First-principles data

Calculations on a Sc_{Mo} center (site 3 of 3) in TiMo₃S₇Te (space group P3m1, #156) (sublattice concentration 1/9) with PBEsol+DMFT yield a largest persistent d-electron local moment in the paramagnet of 0.318 μB and a maximum instantaneous local moment of a d shell of 1.763 μB.

With PBEsol+DMFT, we obtain for β-NiMn a largest persistent d-electron local moment in the paramagnet of 3.637 μB and a maximum instantaneous local moment of a d shell of 3.770 μB.

With PBEsol+DMFT, we obtain for olivine-type CoPO₄ (remark: not the ground state) a largest persistent d-electron local moment in the paramagnet of 3.734 μB and a maximum instantaneous local moment of a d shell of 3.764 μB.

With PBEsol+DMFT, we obtain for a (110) film of MnFeAl2 (about 8 Å thick, with In for the outermost Al) a largest persistent d-electron local moment in the paramagnet of 2.955 μB and a maximum instantaneous local moment of a d shell of 3.220 μB.

With PBEsol+DMFT, we obtain for a neutral Nᵢ center in chromium sulfide Cr₅S₈ (space group C2/m, #12) (supercell size: 26 atoms) (remark: not the ground state) a largest persistent d-electron local moment in the paramagnet of 2.885 μB and a maximum instantaneous local moment of a d shell of 3.161 μB.

With PBEsol+DMFT, we obtain for the molybdenum carbide Mo₂C (space group P-31m, #162) a largest persistent d-electron local moment in the paramagnet of 0.097 μB and a maximum instantaneous local moment of a d shell of 1.747 μB.

Calculations on a W_{Mo} center in D019 MoCo₃ (space group P6₃/mmc, #194) (doped with 16.7% tungsten) with PBEsol+DMFT yield a largest persistent d-electron local moment in the paramagnet of 0.234 μB and a maximum instantaneous local moment of a d shell of 1.766 μB.

Calculations on the Zr-Co-Al compound Zr₂Co₂Al (space group P4/mbm, #127) with PBEsol+DMFT yield a largest persistent d-electron local moment in the paramagnet of 0.192 μB, a maximum instantaneous local moment of a d shell of 1.428 μB and a ratio of the quasiparticle effective mass to the band mass of 1.250.

With PBEsol+DMFT, we obtain for CoGeO₃ (space group C2/c, #15) a largest persistent d-electron local moment in the paramagnet of 2.882 μB and a maximum instantaneous local moment of a d shell of 2.904 μB.

With PBEsol+DMFT, we obtain for LaCoGe₂Si (space group Fmm2, #42) a largest persistent d-electron local moment in the paramagnet of 0.085 μB, a maximum instantaneous local moment of a d shell of 1.361 μB and a ratio of the quasiparticle effective mass to the band mass of 1.133.

With PBEsol+DMFT, we obtain for SrTiIr (space group P4/nmm) a largest persistent d-electron local moment in the paramagnet of 0.170 μB, a maximum instantaneous local moment of a d shell of 1.597 μB and a ratio of the quasiparticle effective mass to the band mass of 1.107.

Calculations on a sheet of Hf2ZrV2Se10 (space group C2/m) (1 layer) with PBEsol+DMFT yield a largest persistent d-electron local moment in the paramagnet of 1.205 μB, a maximum instantaneous local moment of a d shell of 2.039 μB and a ratio of the quasiparticle effective mass to the band mass of 1.989.

With PBEsol+DMFT, we obtain for a Cr_{Fe} center in Mn-Fe-Co compound Mn₆FeCo (space group P4/mmm, #123) (sublattice concentration 1/4) a largest persistent d-electron local moment in the paramagnet of 0.753 μB and a maximum instantaneous local moment of a d shell of 2.193 μB.

Calculations on a neutral O interstitial in MgCrO4 (space group C2/m) (24-atom cell) with PBEsol+DMFT yield a largest persistent d-electron local moment in the paramagnet of 0.066 μB and a maximum instantaneous local moment of a d shell of 1.680 μB.

Calculations on the lithium vanadium nitride LiVN₂ (space group I-42d, #122) with PBEsol+DMFT yield a largest persistent d-electron local moment in the paramagnet of 0.000 μB and a maximum instantaneous local moment of a d shell of 1.598 μB.

With PBEsol+DMFT, we obtain for Mn substituting for Si (site 1 of 7) in 21R-SiC (space group R3m) (14.3% Mn) a largest persistent d-electron local moment in the paramagnet of 2.224 μB and a maximum instantaneous local moment of a d shell of 2.739 μB.